Calculated properties

[r²SCAN] germanium-doped R3m InGaZnO4 with a dopant concentration of 3.1×10²¹ cm⁻³ (25% of the zinc sites), Ga and Zn each in their own layers, supercell of neutral dopants, lattice constants from undoped r2SCAN, m dopant site (remark: not checked against measurements; the host is distorted throughout the cell): mean nearest-neighbor distance of Ge = 2.142 Å, shortest nearest-neighbor distance of Ge = 1.906 Å, longest nearest-neighbor distance of Ge = 2.811 Å, displacement of Ge from the lattice site = 0.24 Å, mean nearest-neighbor distance of the replaced atom in the undoped host = 1.987 Å, mean linear lattice strain if the cell were freed = 0.271 %